Calculated properties

face-centered cubic platinum, -0.8% uniaxial strain along [110] | PBE | DOS within ~0.2 eV of EF 1.776 states/eV per atom | average Fermi velocity 4.358 10⁵ m/s | unscreened plasma energy averaged over polarisation directions 8.880 eV | orientationally averaged ρλ figure of merit 3.481 10⁻¹⁶ Ω m²; vs measured: unstrained Pt (Fm-3m): plasma energy = 5.1 eV
HfPd2In [Fm-3m] | PBEsol | B0 165 GPa